Formula & Symmetry & System & Method & Remark & Result & measured \\
\hline
NiRu intermetallic & P4/mmm & with the lattice vectors of NiFe & WC & - & density of states N(E) averaged over approximately E_F ± 0.2 eV 1.249 states/eV per atom; average Fermi velocity 3.955 10⁵ m/s; largest on-site spin moment 0.000 Bohr magnetons & - \\
lead thallium tantalum oxide Pb₂TlTaO₆ & Fm3̄m & - & PW91 & - & calculated band gap 2.05 eV & - \\
lanthanum lutetium oxide & P3m1 & +2% biaxial strain parallel to (0001) & PBEsol & - & total energy per atom referenced to zero strain 8.915 meV atom⁻¹; mean in-plane stress σ_∥ (positive = tensile) 5.028 GPa & - \\
SrMnCO₂ & Pmmm & - & HSEsol & - & largest on-site spin moment 2.913 Bohr magnetons & - \\
NbMoSSe₃ & P3m1 & -0.5% biaxial strain parallel to (0001) & rev-vdW-DF2 & - & a-axis length 3.321 Å; c 12.76 Å; density 6.236 g/cm^3; average nearest-neighbor distance 2.529 Å; minimum first-shell coordination distance d_min of Mo 2.435 Å; longest Mo–X distance (X = first-shell neighbor) 2.553 Å & - \\
Ni₄SiGe₃ & P2₁/m & -0.8% biaxial strain parallel to (010) & LDA & - & volume 12.4 Å^3/atom & - \\
cesium iron fluoride Cs₃FeF₆ & Fm3̄m & - & PBE & without LO-TO splitting & maximum zone-center phonon frequency (no LO-TO splitting) 480 cm^-1 & - \\
A15 triniobium aluminide & Pm3̄n & ε_biax = +1% in the (110) plane, all other strains zero & r2SCAN & - & density of states N(E) averaged over approximately E_F ± 0.2 eV 1.397 states/eV per atom; mean in-plane stress σ_∥ (positive = tensile) 2.941 GPa & - \\
Mg3MnO4 & Pm-3m & -2% biaxial strain in the (001) plane & PBEsol & - & density 4.212 g/cm^3; average nearest-neighbor distance 2.088 Å; minimum first-shell coordination distance d_min of Mg 2.088 Å; longest Mg–X distance (X = first-shell neighbor) 2.168 Å; lattice strain Δd/d_0 of the (001) planes 1.715 % & - \\
ZrGeTe & P4/nmm & uniaxial strain ∥ [001]: +2.4%, transverse dimensions constant & LDA & without LO-TO splitting & maximum zone-center phonon frequency (no LO-TO splitting) 232 cm^-1 & - \\
sodium hexafluorophosphate & R3̄ & - & SevenNet-0 (machine-learned potential) & - & G_VRH 8.90 GPa; Young's modulus (Voigt–Reuss–Hill average) 22.56 GPa; elastic stiffness c11 27.34 GPa; elastic stiffness c12 7.88 GPa; elastic stiffness c13 12.87 GPa; elastic stiffness c33 23.90 GPa & - \\
NiZnSn₂ intermetallic & P3̄m1 & - & PBEsol & - & elastic stiffness c13 52.15 GPa; elastic stiffness c33 160.3 GPa; elastic stiffness c44 46.85 GPa; VRH Poisson's ratio 0.302; polycrystalline longitudinal elastic wave velocity v_l 4.179 km/s; S-wave velocity of the polycrystalline material 2.225 km/s & - \\
zirconium titanium niobium nitride Zr₂Ti₄NbN₇ & R3̄m & 3 GPa & rSCAN & - & calculated band gap 0.00 eV & - \\
zirconium titanium silicide ZrTiSi₂ & Pmc2₁ & +1% strain applied along the [100] axis & LDA & - & volume 15.8 Å^3/atom & - \\
lead zinc telluride Pb₆ZnTe₇ & R3̄m & - & MACE-MPA-0 (machine-learned potential) & - & volume 33.6 Å^3/atom & - \\
indium germanate & Fd3̄m & +2.4% strain applied along the [111] axis & vdW-DF-cx & - & calculated band gap 1.04 eV & unstrained In2Ge2O7 (C2/m): band gap = 4.43 eV \\
Ba₃CaP₂O & P4/mmm & - & r2SCAN & - & density of states N(E) averaged over approximately E_F ± 0.2 eV 0.134 states/eV per atom & - \\
TiWO5 & Pmc21 & +0.75% shear strain between [001] and [010] & PBEsol & - & average nearest-neighbor distance 1.791 Å; minimum first-shell coordination distance d_min of W 1.721 Å; longest W–X distance (X = first-shell neighbor) 1.881 Å & - \\
Y6ScGaN8 & P2/m & -1.2% biaxial strain in the (001) plane & PBEsol & doubtful: the gap is so narrow that the bands may be inverted & hole conductivity effective mass (directional harmonic mean) 0.355 m_0 & - \\
PtPdTe₂S₂ & P2/m & - & PET-OMat-S (machine-learned potential) & - & volume 22.9 Å^3/atom & - \\
cubic pyrochlore scandium pyrogermanate & - & - & MACE-MPA-0 (machine-learned potential) & - & volume 10.5 Å^3/atom & - \\
hexagonal tungsten carbide & - & - & BLYP & - & density of states N(E) averaged over approximately E_F ± 0.2 eV 0.159 states/eV per atom; average Fermi velocity 5.039 10⁵ m/s & - \\
cobalt manganese oxide CoMnO₃ & R3̄ & -1.5% strain applied along the [0001] axis & PBEsol & - & volume 9.1 Å^3/atom & - \\
thallium lead bromide TlPbBr₃ & Pm3̄m & - & PBE & - & lowest ω_opt(Γ) (< 0 if imaginary) -42.23 cm^-1 & - \\